{"formula": "amorphous SiO2 with 4.1 OH per nm²", "case": "reaction O-H* + Si(nPr)Cl3 → O-Si(nPr)Cl2* + HCl (first ligand exchange), 1.45 nm² cell", "xc": "r²SCAN+rVV10", "remark": "one patch of a glass that a learned potential made", "H-Cl distance at the transition state (a bond that the reaction forms) [Å]": 2.52, "Si-O distance at the transition state (a bond that the reaction forms) [Å]": 1.91, "H-O distance at the transition state (a bond that the reaction forms) [Å]": 1.44, "O-H distance at the transition state (a bond that the reaction breaks, shorter of two) [Å]": 0.98, "O-H distance at the transition state (a bond that the reaction breaks, longer of two) [Å]": 1.04, "Si-Cl distance at the transition state (a bond that the reaction breaks) [Å]": 2.33}
{"formula": "amorphous Al2O3 with 7.2 OH per nm²", "case": "reaction O-H* + MoCl5 → O-MoCl4* + HCl, 1.11 nm² cell", "xc": "r²SCAN+rVV10", "remark": "one patch of a glass that a learned potential made; other bonds change too; the slab has a lower form", "H-Cl distance at the transition state (a bond that the reaction forms) [Å]": 1.51, "Mo-O distance at the transition state (a bond that the reaction forms) [Å]": 1.85, "O-H distance at the transition state (a bond that the reaction breaks) [Å]": 1.28, "lower bound on the transition state's imaginary frequency [cm-1]": 887}